Calculated properties

According to DFT (r2SCAN), RhAuSn₂ (space group P3̄m1, no. 164) has a volume per atom of 21 Å^3/atom.
At the HSE06+D3 level, ordered In₀.₅Ga₀.₅Se₀.₅Te₀.₅ (space group P3m1, no. 156) shows a volume per atom of 30 Å^3/atom.
According to DFT (PBEsol), Ni₃Ag₆In₂ (space group C2/m, no. 12) has a volume per atom of 16 Å^3/atom.
At the DFT (r2SCAN) level, BaBi₃ (space group Pm3̄m, no. 221) shows a volume per atom of 34 Å^3/atom.
According to DFT (r2SCAN), BaAs₂P (space group C2/m, no. 12) has a volume per atom of 27 Å^3/atom.
According to DFT (PBEsol), FeRh₄AuGa₂ (space group P4/mmm, no. 123) has a volume per atom of 14 Å^3/atom.
At the HSE12 level, Cu₄Ag₄Al (space group Cm, no. 8) shows a volume per atom of 15 Å^3/atom.
According to PET-MAD-S 1.6+D3(BJ) (machine-learned potential), ordered LiBa₀.₅Sr₀.₅Sb (space group P3̄m1, no. 164) has a volume per atom of 29 Å^3/atom.